Calculated properties

InI3⁺ + InI3⁻ ion-pair channel in electron collisions with gas-phase [InI3]2
functional: PBE0-D3(BJ)//ωB97X-D3(BJ)
remark: not checked against measurements
thermochemical threshold energy at 0 K: 7.69 eV

the gas-phase dissociative ionization e⁻ + WO2S → WO2⁺ + S + 2 e⁻
functional: PBE0-D3(BJ)//ωB97X-D3(BJ)
remark: not checked against measurements
thermochemical threshold energy at 0 K: 13.21 eV

gas-phase ion-pair formation e⁻ + Ge(NHMe)(NEtMe) → Ge(NEtMe)⁻ + NHMe⁺ (rearranged) + e⁻
functional: PBE0-D3(BJ)//ωB97X-D3(BJ)
remark: not checked against measurements; a ground state's spin is unsure
thermochemical threshold energy at 0 K: 8.87 eV

reaction CH2FI(g) + e⁻ → CHFI⁺(g) + H(g) + 2e⁻
functional: B2GP-PLYP-D3(BJ)//ωB97X-D3(BJ)
remark: this method's mean absolute error is over its lab check's limit
thermochemical threshold energy at 0 K: 12.19 eV